| Formula | Symmetry | Case | Functional | Calculated E_g [eV] |
|---|---|---|---|---|
| ordered Ge₀.₂₅Si₀.₇₅ | Cmme, no. 67 | - | DFT-HSE06 | 0.7 |
| Fe₂Pt₂PdNi₂ (100) | C2/m, no. 12 | t_film = 8.1 Å | PBEsol+DMFT | 0.0 |